First-principles data

Crystal; Symmetry; Case; Theory; Remark; Result
rutile TiO₂; #136; cobalt-for-titanium substitution, overall spin moment 3 μB when the defect charge is +2, 2 μB when it is +1; DFT-HSE06; "the same atoms are lower as another defect; one charge is never the lowest (negative U); depends on the cell's size; the host also self-traps holes; such energies were too low in their lab check"; E_abs for hole photoemission to the valence band from q = +2 (vertical) 1.65 eV
β-Si3N4; P63/m; C on Si's site next to Ge on Si's site, net spin 0 μB at charge 0 and 1 μB at charge -1, in a metastable form at charge 0; HISS; such values missed their lab check; "vertical electron photoionization energy of the defect in charge state -1 3.74 eV; Eem for hole capture at q = -1 (vertical, if radiative) 2.89 eV"
beta-Ga₂O₃; -; defect pair of a calcium-for-gallium substitution and the oxygen vacancy, O site: 3-fold Ga coordination, mean distance 1.91 Å, Ga site: 6-fold O coordination, mean distance 2.00 Å, net moment 0 μB (q = +1) and 1 μB (q = 0); DFT-HSE06; "one charge is never the lowest (negative U); such energies were too low in their lab check"; vertical electron photoionization energy of the defect in charge state 0 2.76 eV
tetragonal HfSiO₄; #141; antimony-for-hafnium substitution, overall spin moment 1 μB when the defect charge is -4, 0 μB when it is -5; DD-r2SCAN; "one charge is never the lowest (negative U); it has rearranged away from the named sites; an unsure charge correction; such values missed their lab check"; "vertical electron photoionization energy of the defect in charge state -5 2.60 eV; Eem for hole capture at q = -5 (vertical, if radiative) 5.99 eV; E_abs for hole photoemission to the valence band from q = -4 (vertical) 8.56 eV"
monoclinic HfO2; P21/c; Ba on Hf's site next to a vacancy of O, on the O site with 3 Hf neighbours at a mean 2.08 Å, net spin 1 μB at charge -1 and 0 μB at charge -2; DD-r2SCAN; such values missed their lab check; vertical electron photoionization energy of the defect in charge state -2 1.85 eV
c-In₂O₃; -; defect pair of a fluorine interstitial and a hydrogen interstitial, overall spin moment 1 μB when the defect charge is +1, 0 μB when it is 0; HISS; "the host also self-traps holes; such values missed their lab check"; E_abs for hole photoemission to the valence band from q = +1 (vertical) 1.97 eV
GaN; -; defect pair of a calcium-for-gallium substitution and a manganese-for-gallium substitution, overall spin moment 4 μB when the defect charge is -1, 5 μB when it is -2; DFT-HSE06; "the pair isn't bound at some charges; such energies were too low in their lab check"; "vertical electron photoionization energy of the defect in charge state -2 1.48 eV; Eem for hole capture at q = -2 (vertical, if radiative) 1.73 eV; E_abs for hole photoemission to the valence band from q = -1 (vertical) 3.20 eV"
ordered Hf₀.₅Zr₀.₅O₂; #7; oxygen divacancy, O site with Hf×2, Zr×2 at ⟨d⟩ = 2.19 Å plus O site with Hf×2, Zr×2 at ⟨d⟩ = 2.19 Å, spin moment 1 μB at q = -1, 0 μB at q = -2, metastable configuration for q = -2; DFT-r2SCAN; "one charge is never the lowest (negative U); such energies were too low in their lab check"; vertical electron photoionization energy of the defect in charge state -2 0.75 eV
monoclinic ZrO2; P21/c; Cl on O's site, on the O site with 3 Zr neighbours at a mean 2.09 Å, net spin 0 μB at charge +1 and 1 μB at charge 0; DFT-r2SCAN; such energies were too low in their lab check; vertical electron photoionization energy of the defect in charge state 0 0.74 eV
hexagonal La2O3; P-3m1; Bi on La's site, net spin 0 μB at charge 0 and 1 μB at charge -1, in a metastable form at charge 0; DD-r2SCAN; "one charge is never the lowest (negative U); such values missed their lab check"; vertical electron photoionization energy of the defect in charge state -1 3.07 eV
C; Fd-3m; Ge on C's site next to Mg on C's site, net spin 1 μB at charge -1 and 0 μB at charge -2; DFT-HSE06; "it has rearranged away from the named sites; the pair isn't bound at some charges; such energies were too low in their lab check"; "vertical electron photoionization energy of the defect in charge state -2 0.78 eV; Eem for hole capture at q = -2 (vertical, if radiative) 4.52 eV"